First-principles data

compound  space group  system  method  remark  result
Cu(100) (clean surface)  -  F atom (bonded to 2 Cu of the surface; F-surface Cu 2.05 to 2.10 Å; one of 2 alike) of reacted SF6 (split into F3S (with no bond to the surface) and 3 × F (on Cu)), adsorbed at a surface density of 0.99 × 10¹⁴ per cm²  r2SCAN ΔSCF on r2SCAN+rVV10 geometries  not checked against measurements; other products may be lower  ΔBE(F 1s) vs. F bonded to S in SF₆(g) (adsorbate-free surface work function Φ added) -6.68 eV; F 1s BE shift, initial-state part (adsorbate-free surface WF added, reference: F bonded to S in gas-phase SF₆) -2.54 eV; F 1s BE shift due to final-state effects, referenced to F bound to S in SF₆ vapor (WF of the adsorbate-free surface added to the BE) -4.14 eV
reaction MoCp(CO)2(NO)* → Mo(CO)2(NO)* + (Cp)* on Mo(110) precovered with 9.1 CO per nm²  -  slab area 1.75 × 10⁻¹⁴ cm² per cell  harmonic transition-state theory on RPBE//rev-vdW-DF2  an adsorbed state may be short-lived; a lower path may have been missed; only an estimate, as no saddle converged; may be too fast, as any rise to the separated fragments isn't counted  log10 of the rate constant of the forward reaction in s⁻¹ at 200 °C -22.7; log10 of the rate constant of the forward reaction in s⁻¹ at 300 °C -15.7; log10 of the rate constant of the forward reaction in s⁻¹ at 400 °C -10.8
the first transition state in the aqueous cleavage of the Sn-O bond of Sn(OH)-OSnOH (a cluster model of SnO) by F⁻  -  3 further explicit waters, etchant at 1 mol/L, a path on which the metal first binds the new group; at this point: Sn-F forms  B3LYP-D4/C-PCM  -  distance between the central Sn and the leaving O 2.188 Å; imaginary frequency magnitude 58 1/cm; forming Sn–F bond distance 3.060 Å; entering group–reaction centre–leaving group angle 141 °
MgO  Fm-3m  vacancy of Mg, net spin 3 μB at charge +1 and 2 μB at charge 0  HSE06  from an extrapolated curve; such values missed their lab check  Franck–Condon energy E_FC in final charge state +1, from the ground-state geometry of initial charge state 0 0.87 eV; electron–phonon coupling strength (Huang–Rhys factor) in charge state +1, from the geometry of charge state 0 14
Al_Ir substitutional defect at the coincidence interface between IrAl(110) and O-terminated SiO₂(0001) (α-quartz)  -  one antisite atom per 1.27 nm², 10:6 coincidence of surface cells, 0° rotation, SiO₂ strained by 1.4% and -0.6%  r2SCAN  not checked against measurements; an idealized interface, with no sites tried inside the SiO2; the partner has distorted; the host has moments that may be an artifact  minimum segregation energy over all sites, relative to a substitutional site in bulk IrAl (negative if bound) -5.19 eV
beta-gallium(III) oxide  -  Rh_Ga center, charge +2, spin 1, on the Ga site with 6 O at a mean 2.00 Å, about Cs symmetry, nucleus: O with 3 Ga at 1.92 to 2.10 Å and 1 Rh at 2.01 Å, 2.01 Å from the atom with the most spin, mean of 2 alike  r2SCAN on HSE06 geometries  in a test radical the isotropic part was over 25% off the all-electron value  isotropic hyperfine interaction with the oxygen-17 nucleus -0.84 MHz; ¹⁷O dipolar hyperfine coupling T (A∥ = a_iso + 2T) -2.87 MHz
rhodium metal  Fm-3m, #225  cleavage along a (111) plane doped with Re at Rh sites, Re areal density 4.0 nm⁻², i.e. 1 per 4 in-plane primitive cells, uncharged cell, interlayer spacing 2.19 Å at the cut  RPBE on rescaled r2SCAN geometries  the same calculation in r2SCAN missed its lab check; may be of another magnetic state  E_seg per Re atom (bulk → relaxed cleavage surface, negative values weaken cohesion) 0.55 eV; relative change in relaxed cleavage energy compared with the pristine crystal 9.3 %
Si₂Cl₆* dissociation into SiCl₂SiCl₃* and Cl* on Si-terminated NbSi₂(10-12) with 5.2 preadsorbed Br atoms per nm²  -  slab area 1.53 × 10⁻¹⁴ cm² per cell  rev-vdW-DF2  this method missed its lab check on clean surfaces' barriers; DFT didn't follow the whole path; it binds differently on the clean surface  ΔE_a,app (covered − clean), with gas-phase reference states 0.62 eV